Calculated properties

| Compound | Space group | Case | Functional | Remark | Result |
|---|---|---|---|---|---|
| Si | - | substitutional silver impurity paired with a hydrogen interstitial (Ag(Si)–H(i)), charge +1, spin 1/2, about C1 symmetry, nucleus: Si with 3 Si at 2.31 to 2.38 Å and 1 Ag at 2.40 Å, 4.16 Å from the atom with the most spin | DD-PBE0 on HSE06 geometries | the isotropic part lacks core polarization | ²⁹Si Fermi contact term -18.4 MHz; ²⁹Si anisotropic HFCC A_aniso (A∥ = A_iso + 2A_aniso) -11.1 MHz |
| TiSi2 | Fddd | C54 structure, axes b < a < c, in compression along [001], other stresses relaxed | DFT-r2SCAN | past the first instability in r2SCAN | separation of the titanium–silicon neighbours most extended by the load at 16% applied compressive strain 2.976 Å; separation of the titanium–silicon neighbours most extended by the load at 16.6% applied compressive strain 3.006 Å; separation of the titanium–silicon neighbours most extended by the load at 18% applied compressive strain 3.085 Å |
| SiO2/Si(001) (model 2) | - | Si atom (bonded to 4 Si at 2.32 to 2.38 Å; 2.5 Å from the defect's centre; 1.4 Å into the Si from the interface) at an O vacancy with added H (charge -1; 1.1 Å into the Si from the interface) in a stack | PBEsol ΔSCF on HSE06 geometries | atoms' shifts narrowly missed their lab check; one small model of the interface; the passivant doesn't stay bonded at the defect; the frozen core made Si's shifts 12% too large in test molecules | Si 2p core-level shift (CLS) referenced to the same atom in the defect-free cell -1.08 eV; contribution of initial-state effects to the silicon 2p XPS shift compared with the same atom without the defect -0.82 eV; final-state (screening) contribution to the Si 2p binding energy shift relative to the same atom in the defect-free structure -0.26 eV |
| O_i in a-In-Ga-Zn-O (In:Ga:Zn = 2:1:3) | - | site relaxing to a peroxide at q = 0, first O: d(O–In) = 2.09, 2.19 Å, second O: d(O–In) = 2.20 Å, d(O–Zn) = 2.24 Å | HISS | a learned potential made the glass; not checked against measurements, and a related check on crystals missed; a single hole may be bound too weakly; one site in one model | effective correlation energy U -0.13 eV |
| gaseous Si(OEt)⁻ | - | triplet, anion of: ethoxosilicon | PBE0-D3(BJ)//ωB97X-D3(BJ) | the singlet is spin-contaminated, so the true gap is probably about twice this | singlet energy relative to the triplet (without ZPE) 0.16 eV |
| P-doped (10-12)[1-210] symmetric tilt grain boundary in hcp Ru | - | substitutional at Ru site, 1.46 solute atoms/nm² | LAK + Landauer transport | the same calculation in r2SCAN missed its lab check on pure metals' clean boundaries; may not be converged | solute contribution to the specific grain boundary resistance 0.004 fΩ m²; area-specific resistance 0.554 fΩ m²; ⟨R⟩, average electron reflection probability 49.2 %; Landauer G/A 0.8882 ×10¹⁵ S/m² |
| reaction AlCpI2* → AlI2* + (Cp)* on Al-terminated Al3Ti(110) | - | - | harmonic transition-state theory on rev-vdW-DF2 | this method missed its lab check on barriers | log10 k_fwd (s⁻¹) at 200 °C 8.2; log10 k_fwd (s⁻¹) at 300 °C 9.0; log10 k_fwd (s⁻¹) at 400 °C 9.6; log10 of the reverse rate coefficient in s⁻¹ per surface site at 300 °C, for unit coverages of the reacting species 9.5; log10 of the reactive sticking probability at 300 °C 0.0 |
| amorphous InGa3Zn2O8 with an amorphous HfO2 overlayer | - | O atom (bonded to 1 Ga at 1.85 Å, 1 Zn at 1.85 Å and 1 In at 2.08 Å; 6.3 Å into the amorphous InGa3Zn2O8 from the interface) in a stack | DFT-HSE06 | one small model of the interface | O IAO charge (ground state) -0.96 e |